{"compound": "akimotoite (magnesium metasilicate)", "system": "(11-26) face", "method": "DFT (r2SCAN)", "surface energy [J/m²]": 1.34}